DFT results

Compound & Space group & Case & Functional & Work function [eV] \\
\hline
Pd2Te3 & R-3m, #166 & (11-20)-oriented surface, t_film = 8.2 Å & PBEsol & 4.67 \\